Simulation summary

crystal, case, method, remark, result
α-cristobalite SiO2(101) surface with 4.9 single silanol groups per nm², "surface O atom (bonded to Si, and to Ga of the adsorbate; 0.3 Å below the adsorbate-free surface's top heavy atom) beside the adsorbed product of the step O-GaMe2* + H2O → O-GaMe(OH)* + CH4 (earlier: GaMe3 binds at O-H and loses Me as CH4), adsorption density 0.61 nm⁻²", PBEsol ΔSCF on r2SCAN+rVV10 geometries, "its lab check passed, but had no case like this; the product may have lower forms", "O 1s binding energy (referenced to the vacuum level of the adsorbate-free surface, calibrated to one measured line) 536.75 eV; ΔE_B(O 1s) relative to the substrate line -1.19 eV"
clean W(110), "O atom (in CH3O2S; bonded to S, and to W of the surface; one of 2 alike) of reacted MeSO3H (split into CH3O2S (on W) and OH (on W)), adsorption density 0.88 nm⁻²", r2SCAN ΔSCF on r2SCAN+rVV10 geometries, "its lab check passed, but had no case like this; other products may be lower", O 1s core-electron binding energy (CEBE) from E_F on a scale anchored to one measured line 531.37 eV
bare amorphous InGaZnO4, "surface O atom (bonded to 3 Zn, and to N of the adsorbate; 1.7 Å below the adsorbate-free surface's top heavy atom) beside reacted NF3 (split into NO (with O from the slab, on O), F (on In and Zn) and 2 × F (on Ga)), coverage 0.86 per nm²", r2SCAN ΔSCF on r2SCAN+rVV10 geometries, "its lab check passed, but had no case like this; one small patch, and a learned potential made the glass; other products may be lower; less sure, as electrons probably drifted into a level that the hole pulls down", "O 1s binding energy (referenced to the vacuum level of the adsorbate-free surface, calibrated to one measured line) 537.67 eV; ΔE_B(O 1s) relative to the substrate line 1.63 eV; final-state component of the O 1s CLS (referenced to the substrate line) 0.03 eV"
hydroxylated (0001) surface of α-Al2O3 with a bridging OH density of 15.3 nm⁻², "surface O atom (bonded to H and 2 Al, and to Ga of the adsorbate; donating 2 H bonds to O; level with the adsorbate-free surface's top heavy atom) beside intact adsorbed GaF3, adsorption density 0.73 nm⁻²", r2SCAN ΔSCF on r2SCAN+rVV10 geometries, "its lab check passed, but had no case like this", "O 1s binding energy (referenced to the vacuum level of the adsorbate-free surface, calibrated to one measured line) 537.01 eV; ΔE_B(O 1s) relative to the substrate line 2.77 eV; ΔBE_initial(O 1s) vs. substrate peak 2.31 eV; final-state component of the O 1s CLS (referenced to the substrate line) 0.46 eV"